DFT results

[PBEsol+U] OsRuFe2P8 (C2/m): effective mass of electrons = 0.88 mₑ
[DFT (r2SCAN)] BeCd2ZnSe4 (R3m): effective mass of electrons = 0.13 mₑ
[vdW-DF3-opt2] Cs2H2FI3 (Fmm2, orthorhombic): effective mass of electrons = 0.37 mₑ
[DFT (PBEsol)] ZnAlGaSe2STe (P1, triclinic): effective mass of electrons = 0.18 mₑ
[PBEsol+SOC] K2H2S (C2/c, monoclinic): effective mass of electrons = 0.72 mₑ
[mBEEF] LiYRhSb (F-43m, cubic): effective mass of electrons = 0.37 mₑ
[DFT (PBEsol)] KNaSn2Cl6 (R3, rhombohedral): effective mass of electrons = 0.77 mₑ
[BEEF-vdW] Cs2Cu2Cl2IBr (Amm2): effective mass of electrons = 0.34 mₑ
[hybrid DFT (HSE06)] CuBTeSe (Cc, monoclinic): effective mass of electrons = 0.39 mₑ
[r2SCAN+D3(BJ)] Sr4SbBiO (I4mm, tetragonal): effective mass of electrons = 0.24 mₑ
[rev-vdW-DF2] POCl (P4/nmm): effective mass of electrons = 0.26 mₑ
[MS-PBEl] SrZrP2O8 (P-3m1, trigonal): effective mass of electrons = 0.87 mₑ
[HISS] K2Li2SeTe (P4mm, tetragonal): effective mass of electrons = 0.29 mₑ
[DFT (PBEsol)] LiNbRhTl (F-43m, cubic): effective mass of electrons = 0.34 mₑ
[DFT (r2SCAN)] Ga4Al2PSb5 (P3m1, trigonal) (remark: doubtful: the gap is so narrow that the bands may be inverted): effective mass of electrons = 0.15 mₑ
[PBEsol+SOC] LiRuBr4 (I-4) (remark: doubtful): effective mass of electrons = 3.91 mₑ